{"formula": "Cu₂GeO₃", "sg": "No. 8", "xc": "PBEsol", "mean distance from the O site to its 4 nearest neighbours [Å]": 2.025}
{"formula": "InBiO₂", "sg": "No. 15", "xc": "r2SCAN", "mean distance from the O site to its 4 nearest neighbours [Å]": 2.281}
{"formula": "Cu₃AgCd₂Si₂O₄Te₄", "sg": "No. 5", "xc": "r2SCAN", "mean distance from the O site to its 4 nearest neighbours [Å]": 2.242}
{"formula": "MgCd₃Zn₂O₆", "sg": "No. 8", "xc": "HSE06", "mean distance from the O site to its 4 nearest neighbours [Å]": 2.098}